Compound  Symmetry  Theory  Remark  Result
Ag2HfWO6  R-3  PET-OMAD-S (machine-learned potential)  -  elastic stiffness coefficient c44 74.40 GPa; isotropic Poisson ratio (VRH) 0.339; polycrystalline longitudinal elastic wave velocity v_l 5.386 km/s; transverse acoustic velocity v_T in polycrystalline form 2.661 km/s; Debye characteristic temperature from elastic data 388.0 K
TlGa2AlAs4  I-42m  BEEF-vdW  -  elastic stiffness coefficient c44 41.53 GPa; isotropic Poisson ratio (VRH) 0.245; polycrystalline longitudinal elastic wave velocity v_l 4.221 km/s; transverse acoustic velocity v_T in polycrystalline form 2.454 km/s; Debye characteristic temperature from elastic data 273.9 K
Hf4C2AsSe  P-6m2  PET-MAD-S 1.6 (machine-learned potential)  -  elastic stiffness coefficient c44 141.5 GPa; isotropic Poisson ratio (VRH) 0.197; polycrystalline longitudinal elastic wave velocity v_l 5.219 km/s; transverse acoustic velocity v_T in polycrystalline form 3.205 km/s; Debye characteristic temperature from elastic data 420.1 K
CuGa2AsS2  I-4m2  PBEsol+D3(BJ)  -  elastic stiffness coefficient c44 47.86 GPa; isotropic Poisson ratio (VRH) 0.316; polycrystalline longitudinal elastic wave velocity v_l 5.288 km/s; transverse acoustic velocity v_T in polycrystalline form 2.741 km/s; Debye characteristic temperature from elastic data 339.4 K
Na2CuAsS4  I-42m  MACE-MPA-0 (machine-learned potential)  doubtful: the cell is unstable against strain in DFT  elastic stiffness coefficient c44 2.58 GPa; isotropic Poisson ratio (VRH) 0.405; polycrystalline longitudinal elastic wave velocity v_l 4.018 km/s; transverse acoustic velocity v_T in polycrystalline form 1.604 km/s; Debye characteristic temperature from elastic data 188.1 K
K2InBiBr6  R3  PET-OMat-S (machine-learned potential)  -  elastic stiffness coefficient c44 6.10 GPa; isotropic Poisson ratio (VRH) 0.339; polycrystalline longitudinal elastic wave velocity v_l 2.334 km/s; transverse acoustic velocity v_T in polycrystalline form 1.152 km/s; Debye characteristic temperature from elastic data 112.0 K
ZnInAsSe  R3m  MACE-MPA-0 (machine-learned potential)  -  elastic stiffness coefficient c44 18.71 GPa; isotropic Poisson ratio (VRH) 0.324; polycrystalline longitudinal elastic wave velocity v_l 3.995 km/s; transverse acoustic velocity v_T in polycrystalline form 2.037 km/s; Debye characteristic temperature from elastic data 226.9 K
Ti7TaC4  R3m  GFN1-xTB (tight binding)  -  elastic stiffness coefficient c44 94.85 GPa; isotropic Poisson ratio (VRH) 0.297; polycrystalline longitudinal elastic wave velocity v_l 7.115 km/s; transverse acoustic velocity v_T in polycrystalline form 3.824 km/s; Debye characteristic temperature from elastic data 557.6 K
SrCu3Ga  I4mm  MACE-MPA-0 (machine-learned potential)  -  elastic stiffness coefficient c44 10.81 GPa; isotropic Poisson ratio (VRH) 0.377; polycrystalline longitudinal elastic wave velocity v_l 3.444 km/s; transverse acoustic velocity v_T in polycrystalline form 1.530 km/s; Debye characteristic temperature from elastic data 193.0 K
RhAg2Zn4  I4/mmm  PET-OMat-S (machine-learned potential)  -  elastic stiffness coefficient c44 58.47 GPa; isotropic Poisson ratio (VRH) 0.312; polycrystalline longitudinal elastic wave velocity v_l 4.336 km/s; transverse acoustic velocity v_T in polycrystalline form 2.267 km/s; Debye characteristic temperature from elastic data 295.7 K
BeZn4Te5  R3m  PET-OMAD-S (machine-learned potential)  -  elastic stiffness coefficient c44 21.33 GPa; isotropic Poisson ratio (VRH) 0.290; polycrystalline longitudinal elastic wave velocity v_l 3.848 km/s; transverse acoustic velocity v_T in polycrystalline form 2.092 km/s; Debye characteristic temperature from elastic data 232.1 K
Zr2MoAu  Fm-3m  hybrid DFT (HSE06)  -  elastic stiffness coefficient c44 62.54 GPa; isotropic Poisson ratio (VRH) 0.344; polycrystalline longitudinal elastic wave velocity v_l 4.715 km/s; transverse acoustic velocity v_T in polycrystalline form 2.298 km/s; Debye characteristic temperature from elastic data 288.4 K
TiCrN  P4/nmm  PET-OMat-S (machine-learned potential)  -  elastic stiffness coefficient c44 124.4 GPa; isotropic Poisson ratio (VRH) 0.243; polycrystalline longitudinal elastic wave velocity v_l 8.484 km/s; transverse acoustic velocity v_T in polycrystalline form 4.944 km/s; Debye characteristic temperature from elastic data 746.1 K
In3Ga2As2Bi3  R3m  PET-MAD-S 1.6+D3(BJ) (machine-learned potential)  -  elastic stiffness coefficient c44 21.52 GPa; isotropic Poisson ratio (VRH) 0.282; polycrystalline longitudinal elastic wave velocity v_l 3.403 km/s; transverse acoustic velocity v_T in polycrystalline form 1.874 km/s; Debye characteristic temperature from elastic data 197.5 K
CaCdSe2  R-3m  PET-OMat-S+D3(BJ) (machine-learned potential)  -  elastic stiffness coefficient c44 27.22 GPa; isotropic Poisson ratio (VRH) 0.295; polycrystalline longitudinal elastic wave velocity v_l 4.183 km/s; transverse acoustic velocity v_T in polycrystalline form 2.255 km/s; Debye characteristic temperature from elastic data 259.6 K
Zr2V3Cr  R-3m  MACE-MPA-0 (machine-learned potential)  doubtful: it relaxed to a cell whose proportions differ from the given one's by over 8%  elastic stiffness coefficient c44 36.74 GPa; isotropic Poisson ratio (VRH) 0.385; polycrystalline longitudinal elastic wave velocity v_l 5.227 km/s; transverse acoustic velocity v_T in polycrystalline form 2.260 km/s; Debye characteristic temperature from elastic data 299.9 K
TlFeB2O6  R-3  PET-OMat-S (machine-learned potential)  not the ground state  elastic stiffness coefficient c44 48.93 GPa; isotropic Poisson ratio (VRH) 0.305; polycrystalline longitudinal elastic wave velocity v_l 6.059 km/s; transverse acoustic velocity v_T in polycrystalline form 3.207 km/s; Debye characteristic temperature from elastic data 486.1 K
PdRuF6  R-3  SevenNet-0 (machine-learned potential)  -  elastic stiffness coefficient c44 24.22 GPa; isotropic Poisson ratio (VRH) 0.171; polycrystalline longitudinal elastic wave velocity v_l 2.769 km/s; transverse acoustic velocity v_T in polycrystalline form 1.744 km/s; Debye characteristic temperature from elastic data 236.0 K
Pd2Ag2Al  I4/mmm  EAM (force field)  doubtful: it relaxed to a cell whose proportions differ from the given one's by over 8%  elastic stiffness coefficient c44 52.97 GPa; isotropic Poisson ratio (VRH) 0.358; polycrystalline longitudinal elastic wave velocity v_l 4.335 km/s; transverse acoustic velocity v_T in polycrystalline form 2.040 km/s; Debye characteristic temperature from elastic data 271.7 K
SrPtMg2Si  I4mm  PET-OMAD-S (machine-learned potential)  -  elastic stiffness coefficient c44 27.38 GPa; isotropic Poisson ratio (VRH) 0.302; polycrystalline longitudinal elastic wave velocity v_l 4.239 km/s; transverse acoustic velocity v_T in polycrystalline form 2.256 km/s; Debye characteristic temperature from elastic data 268.9 K
Sn4STe3  R-3m  DFT-PBEsol  -  elastic stiffness coefficient c44 50.21 GPa; isotropic Poisson ratio (VRH) 0.250; polycrystalline longitudinal elastic wave velocity v_l 3.763 km/s; transverse acoustic velocity v_T in polycrystalline form 2.172 km/s; Debye characteristic temperature from elastic data 233.7 K
LaRuGe2  R-3m  hybrid DFT (HSE06)  -  elastic stiffness coefficient c44 62.91 GPa
Ba2SrNBi  P4/mmm  optPBE-vdW  -  elastic stiffness coefficient c44 32.85 GPa; isotropic Poisson ratio (VRH) 0.205; polycrystalline longitudinal elastic wave velocity v_l 3.610 km/s; transverse acoustic velocity v_T in polycrystalline form 2.199 km/s; Debye characteristic temperature from elastic data 226.2 K
GeSi4C5  R3m  PET-OMat-S+D3(BJ) (machine-learned potential)  -  elastic stiffness coefficient c44 155.6 GPa; isotropic Poisson ratio (VRH) 0.171; empirically estimated Vickers hardness 26.82 GPa; polycrystalline longitudinal elastic wave velocity v_l 10.78 km/s; transverse acoustic velocity v_T in polycrystalline form 6.793 km/s; Debye characteristic temperature from elastic data 1014 K
NbTi3Ge2  I4mm  PET-OMAD-S (machine-learned potential)  -  elastic stiffness coefficient c44 63.42 GPa; isotropic Poisson ratio (VRH) 0.326; polycrystalline longitudinal elastic wave velocity v_l 5.618 km/s; transverse acoustic velocity v_T in polycrystalline form 2.857 km/s; Debye characteristic temperature from elastic data 379.2 K
Cu2AlBSe4  I-4  PET-MAD-S 1.6 (machine-learned potential)  -  elastic stiffness coefficient c44 49.31 GPa; isotropic Poisson ratio (VRH) 0.289; polycrystalline longitudinal elastic wave velocity v_l 4.882 km/s; transverse acoustic velocity v_T in polycrystalline form 2.660 km/s; Debye characteristic temperature from elastic data 329.7 K
Ca2Ru  Fm-3m  DFT (r2SCAN)  -  elastic stiffness coefficient c44 10.13 GPa; isotropic Poisson ratio (VRH) 0.314; polycrystalline longitudinal elastic wave velocity v_l 4.125 km/s; transverse acoustic velocity v_T in polycrystalline form 2.149 km/s; Debye characteristic temperature from elastic data 239.4 K
Si3GeSn2  I-4m2  GFN1-xTB (tight binding)  -  elastic stiffness coefficient c44 32.43 GPa; isotropic Poisson ratio (VRH) 0.328; empirically estimated Vickers hardness 4.134 GPa; polycrystalline longitudinal elastic wave velocity v_l 5.027 km/s; transverse acoustic velocity v_T in polycrystalline form 2.541 km/s; Debye characteristic temperature from elastic data 287.3 K
K2CdGeS4  I-4  DFT (LDA)  -  elastic stiffness coefficient c44 12.41 GPa
Sr2AuCuAs2  P-6m2  hybrid DFT (HSE06)  -  elastic stiffness coefficient c44 31.95 GPa; isotropic Poisson ratio (VRH) 0.234; polycrystalline longitudinal elastic wave velocity v_l 4.042 km/s; transverse acoustic velocity v_T in polycrystalline form 2.381 km/s; Debye characteristic temperature from elastic data 272.9 K
Cd2SnGeAs4  I-42m  PET-MAD-S 1.6 (machine-learned potential)  -  elastic stiffness coefficient c44 36.68 GPa; isotropic Poisson ratio (VRH) 0.299; polycrystalline longitudinal elastic wave velocity v_l 4.090 km/s; transverse acoustic velocity v_T in polycrystalline form 2.191 km/s; Debye characteristic temperature from elastic data 243.3 K
Zr3RuAl3Sn2  P-62m  MACE-MPA-0 (machine-learned potential)  -  elastic stiffness coefficient c44 66.76 GPa; isotropic Poisson ratio (VRH) 0.323; polycrystalline longitudinal elastic wave velocity v_l 4.784 km/s; transverse acoustic velocity v_T in polycrystalline form 2.449 km/s; Debye characteristic temperature from elastic data 302.8 K